wurtzite-phase Al0.67Sc0.33N(0001) layer between two platinum (111) contacts held at the same potential, 8 cation planes thick, ordered alloy with zigzag chains of the rarer cation, fcc Pt strained to fit the film, abrupt single-domain model, polarized from bottom to top, with one added N atom in the layer of cation plane 7 from the bottom, one per 55 Å², neutral cell, planes counted from the interface that the polarization points away from by r2SCAN+rVV10 (remark: not checked against measurements) → defect-induced band shift relative to the Fermi level in cation plane 1 0.02 eV, defect-induced band shift relative to the Fermi level in cation plane 2 0.04 eV, defect-induced band shift relative to the Fermi level in cation plane 3 0.05 eV, defect-induced band shift relative to the Fermi level in cation plane 4 0.06 eV, defect-induced band shift relative to the Fermi level in cation plane 5 0.14 eV, defect-induced band shift relative to the Fermi level in cation plane 6 0.13 eV